Simulation summary

## a-InGaZnO4 obtained at a quenching rate of 270 K ps⁻¹, Ga atom (bonded to 6 O at 1.89 to 2.16 Å), defect-free quenched configuration #8
r²SCAN with semicore states results
remark: such values missed their lab check; a learned potential made the glass
quadrupole coupling C_Q of ⁷¹Ga: -7.6 MHz